Computed values

GGA-PBEsol predicts that FeNi6 (space group R-3) has a density of states within about 0.2 eV of the Fermi energy of 1.173 states/eV per atom, an electron spin polarization in an energy window around EF of -70.91 % and a largest on-site spin moment of 2.750 μB.